Calculations on the reaction Si-O + H2 → Si-H + H-O of one molecule with one Si-O bond in amorphous carbon-doped silicon oxide (SiCOH) with a methyl/Si molar ratio of two thirds (represented by Si27C18O45H54) (one typical bond, r = 1.64 Å, θ(Si–O–Si) = 138°, nearest neighbors of attacked Si: 3 O and 1 C, of leaving O: 2 Si) with rev-vdW-DF2 on r2SCAN+rVV10 geometries (remark: not checked against measurements; the glass is a bond-switching model) yield an energy of the pre-reaction complex relative to the gas-phase molecule and the bare glass of -0.06 eV. With PBE0-D3(BJ) on r2SCAN+rVV10 geometries, we obtain for the reaction Si-O + H2 → Si-H + H-O of one molecule with one Si-O bond in amorphous SiOCN with 11% H (modelled as Si40O40N18C10H14) (at one 1.68 Å bond picked for a low transition state, with the attacked Si bonded to 2 O, 1 N and 1 C, and the leaving O to 2 Si at an angle of 153° to the bond) (remark: not checked against measurements; the glass is a bond-switching model) an energy of the pre-reaction complex relative to the gas-phase molecule and the bare glass of -0.17 eV.